We ran DFT (r2SCAN) on neutral V_Hf in HfTiCO (space group R3m) (relative to the pure elements, supercell of 28 atoms) and found that its E_f is 2.3 eV.
When a neutral Si vacancy in HfPtSi (space group Pnma) (24-atom cell, from the pure elements) is calculated with DFT (PBE), the E_f is 2.6 eV.
We ran DFT (PBE) on neutral V_Si (next to 4 C) in ordered SnSi₁.₅Ge₀.₅C₂ (space group P3m1) (relative to the pure elements, supercell of 40 atoms) and found that its E_f is 4.0 eV.
When neutral V_Sn (site 2 of 2) in ordered Sn₀.₂₅Ge₀.₇₅ (space group P3m1) (in the germanium-rich limit, using a cell of 32 atoms) is calculated with r2SCAN+rVV10 (remark: doubtful: it includes the strain energy of another functional's geometry), the E_f is 0.8 eV.
We ran DFT (PBEsol) on a neutral O vacancy (5-fold site) in NaMgBO3 (space group C2/c) (36-atom cell, from the pure elements) and found that its E_f is 6.4 eV.
We ran DFT (PBEsol) on neutral V_S in marcasite ferrous disulfide (space group Pnnm) (in the iron-rich limit, using a cell of 24 atoms) and found that its E_f is 2.4 eV.
When neutral In_Ag in phi-AgIn₂ (space group I4/mcm) (in the silver-rich limit, using a cell of 24 atoms) is calculated with DFT (PBEsol) (remark: doubtful: it includes the strain energy of another functional's geometry), the E_f is 0.2 eV.
When neutral V_Hf in HfSnS₄ (space group P-3m1) (relative to the pure elements, supercell of 24 atoms) is calculated with PET-OMat-S (machine-learned potential) (remark: doubtful: it includes the strain energy of another functional's geometry), the E_f is 9.0 eV.
We ran PET-OMat-S (machine-learned potential) on neutral Sᵢ in Ta₅AuS (space group F-43m) (relative to the pure elements, supercell of 28 atoms) and found that its E_f is -0.7 eV.
When neutral Liᵢ in nickel diarsenide (space group P-1) (in the nickel-rich limit, using a cell of 30 atoms) is calculated with DFT (PBEsol), the E_f is -0.3 eV.
We ran DFT (PBEsol) on neutral V_In in Heusler LiAg₂In (relative to the pure elements, supercell of 32 atoms) and found that its E_f is 1.6 eV.
We ran DFT (PBEsol) on a neutral Ti vacancy (site 2 of 4) in Ti8Si7Ge (space group P2/m) (32-atom cell, from the pure elements) and found that its E_f is 1.7 eV.